Simulation summary

When Hf₂S₂Se₄Ti [P3̄m1] is calculated with r2SCAN+D3(BJ), the lattice constant a is 3.648 Å and the lattice constant c is 18.05 Å.

We ran DFT (r2SCAN) on Ag incorporated on the Ir sublattice (AgIr) (6-fold site) in Ge₆Ir₇Sc₄ [Im3̄m] (7.14% Ag-doped) and found that its lattice constant a is 8.189 Å, its mean distance from the doped site to its 6 nearest neighbours is 2.650 Å and its change in volume per atom is 1.580 %.

We ran DFT (r2SCAN) on Rh incorporated on the Ti sublattice (RhTi) in cubic Laves phase Co₂Ti (site fraction 1/8) and found that its lattice constant a is 6.565 Å, its mean distance from the doped site to its 16 nearest neighbours is 2.732 Å and its change in volume per atom is -0.604 %.

We ran r2SCAN+D3(BJ) on NbSnSe4 [C2/m] and found that its lattice constant a is 13.77 Å, its lattice constant b is 3.666 Å, its lattice constant c is 6.722 Å, its density is 5.906 g/cm³, its mean distance to the nearest neighbour is 2.623 Å and its β of the conventional cell is 119.0 °.

We ran r2SCAN+D3(BJ) on Bi substituting for Te (site 1 of 2) in Pt5S2Se6Te2 [P1] (1 in 4) and found that its lattice constant a is 3.760 Å, its lattice constant b is 5.179 Å, its lattice constant c is 16.43 Å, its mean distance from the doped site to its 3 nearest neighbours is 2.737 Å and its change in volume per atom is -0.566 %.

When a (100)-cut slab of Al₂SrZn₂ (film thickness ~8 Å, plane indexed on the ordered lattice) is calculated with DFT-PBEsol, the lattice constant a is 4.208 Å, the lattice constant b is 11.26 Å, the mean distance to the nearest neighbour is 2.681 Å and the height between the outermost atoms is 6.435 Å.

When Si₅Sn₃ [Pm] is calculated with DFT (r2SCAN), the lattice constant a is 5.877 Å, the lattice constant b is 4.143 Å and the lattice constant c is 8.272 Å.

We ran DFT (r2SCAN) on As incorporated on the Au sublattice (AsAu) in A15 AuTa₃ (site fraction 1/8) and found that its lattice constant a is 5.207 Å, its mean distance from the doped site to its 12 nearest neighbours is 2.838 Å and its change in volume per atom is -0.512 %.

We ran DFT (r2SCAN) on Ba₂Mg₃Zn [R3̄m] and found that its lattice constant a is 6.409 Å and its lattice constant c is 16.02 Å.

When Se incorporated on the S sublattice (SeS) (6-fold site) in Bi₃S₂Te [P3̄m1] (site fraction 1/12) is calculated with r2SCAN+D3(BJ), the lattice constant a is 4.199 Å, the mean distance from the doped site to its 6 nearest neighbours is 3.047 Å and the change in volume per atom is 0.425 %.

When Mo incorporated on the Ta sublattice (Mo_Ta) (site 3 of 3) in C₅NbTa₃V [R3m] (11.1% Mo-doped) is calculated with DFT (r2SCAN), the lattice constant a is 3.122 Å, the lattice constant c is 37.97 Å, the mean distance from the doped site to its 6 nearest neighbours is 2.237 Å and the change in volume per atom is -0.415 %.

When K incorporated on the Ba sublattice (KBa) in As₂BaMgSn [Cc] (site fraction 1/6) is calculated with DFT-PBEsol, the lattice constant a is 4.529 Å, the lattice constant b is 17.00 Å, the lattice constant c is 7.052 Å, the mean distance from the doped site to its 11 nearest neighbours is 3.583 Å and the change in volume per atom is -0.809 %.